At the r2SCAN level, MgFe3V2O8 (magnesium iron vanadium oxide) (space group #12) (remark: the magnetic order is undecided) shows a net magnetic moment of 0.05 μB/atom.